Calculated properties

crystal, symmetry, method, remark, excess enthalpy over a mechanical mixture of Pm3̄m Y₃AlO and Pm3̄m Lu₃AlO [meV/atom]
Y3Lu3Al2O2, Fmmm, DFT (r2SCAN), doubtful: the cell and its end members may not have kept one structure, 0.398